Calculated properties

Formula & Space group & System & Theory & Remark & Density of states within about 0.4 eV of the Fermi energy [states/eV per atom] \\
\hline
cobalt hafnium silicide Co2HfSi2 & No. 139 & In-for-Si substitution (In_Si), 25% In & DFT (LDA) & - & 0.648 \\
anti-ThCr2Si2-type BiLa2O2 & - & Ba-for-La substitution (Ba_La), 1 in 10 & vdW-DF & doubtful & 0.174 \\
Ge2Si2C & No. 8 & - & DFT-PBEsol & - & 0.160 \\
Ag2AlIn intermetallic & No. 25 & - & LDA (VWN) & - & 0.298 \\
lead germanide PbGe7 & No. 156 & - & DFT-PBE & - & 0.136 \\
CsCl-type ZnLa & No. 221 & - & DFT-PBEsol & - & 0.925 \\
titanium nickel silicide TiNiSi2 & No. 123 & Zr-for-Ti substitution (Zr_Ti), 1 in 8 & DFT-PBEsol & - & 0.496 \\
AlB2-type HfB2 & P6/mmm & - & DFT-r2SCAN & - & 0.088 \\